First-principles data

ordered HfS1.5Se0.5 in P3m1, no. 156, Ta substituting for Hf (TaHf) (site 4 of 4), 1 in every 12 substituted | r2SCAN+D3(BJ) (remark: doubtful: the moment doesn't fit the electron count, so bands are partly filled on this k-mesh) | total magnetic moment per cell 0.624 Bohr magnetons | largest on-site spin moment 0.243 Bohr magnetons